Computed values

GGA-PBE gives cubic AuPd2Ge in Fm-3m an atomic volume of 16.2 Å3/atom.
GGA-PBE predicts that hexagonal Mn2CuCoGe2 in P-6m2 (ε_[1-100] = +0.8%, uniaxial) has an atomic volume of 12.9 Å3/atom.
r²SCAN gives rhombohedral Zn3InScO6 in R3m (ε_[11-20] = +1%, uniaxial) an atomic volume of 12.6 Å3/atom.
PBE+D3(BJ) predicts that tetragonal NaSb2NbO6 in P4mm (at 2 gigapascals) has an atomic volume of 14.1 Å3/atom.